- trigonal MnFe2 [P-3m1]: DFT-PBE a-axis lattice constant 4.013 Å, c-axis length 2.430 Å, mass density 8.165 g/cc, mean nearest-neighbour distance 2.430 Å, closest atom–atom distance 2.430 Å
- rhombohedral Mg3GaAlO6 [R3m], fluorine at the oxygen position (F_O) (site 4 of 6), 1 in 24: DFT-PBE a-axis lattice constant 3.241 Å, c-axis length 41.19 Å, average distance from the impurity site to the 3 nearest atoms 1.954 Å, atomic volume change ΔΩ/Ω0 1.674 %